First-principles data

Task: estimate the r²SCAN result for monoclinic Ag2Zn in C2/m.
Answer: interband ε2 (3 eV) 6.7 and interband ε2 (5 eV) 3.6

Q: What does r²SCAN give for tetragonal ScTi3Ir4 in P4/mmm?
A: The interband ε2 (0.5 eV) is 21, the interband ε2 (0.75 eV) is 18, the interband ε2 (1 eV) is 21, the interband ε2 (1.25 eV) is 20, the interband ε2 (1.5 eV) is 21 and the interband ε2 (2 eV) is 29.

Task: estimate the r²SCAN result for orthorhombic NbMoPt6 in Pmm2.
Answer: interband ε2 (3 eV) 31 and interband ε2 (5 eV) 9.1

Q: What does r²SCAN give for Mg4Al5 in P63/mmc?
A: The interband ε2 (0.5 eV) is 83, the interband ε2 (0.75 eV) is 86, the interband ε2 (1 eV) is 65, the interband ε2 (1.25 eV) is 50, the interband ε2 (1.5 eV) is 46 and the interband ε2 (2 eV) is 28.

Q: What does r²SCAN give for monoclinic Sr2AgZn in P21/m?
A: The interband ε2 (0.5 eV) is 71, the interband ε2 (0.75 eV) is 50, the interband ε2 (1 eV) is 28, the interband ε2 (1.25 eV) is 19, the interband ε2 (1.5 eV) is 13 and the interband ε2 (2 eV) is 7.7.

Q: What does r²SCAN give for tetragonal MgRh2Al in P4/mmm?
A: The interband ε2 (3 eV) is 9.7 and the interband ε2 (5 eV) is 4.4.

Q: What does r²SCAN give for trigonal La2Pd12P7 in P-3?
A: The interband ε2 (0.5 eV) is 51, the interband ε2 (0.75 eV) is 41, the interband ε2 (1 eV) is 36, the interband ε2 (1.25 eV) is 30, the interband ε2 (1.5 eV) is 25 and the interband ε2 (2 eV) is 13.

Q: What does r²SCAN give for Sc3Cu2Ga3 in Cmcm?
A: The interband ε2 (0.5 eV) is 60, the interband ε2 (0.75 eV) is 56, the interband ε2 (1 eV) is 44, the interband ε2 (1.25 eV) is 30, the interband ε2 (1.5 eV) is 21 and the interband ε2 (2 eV) is 13.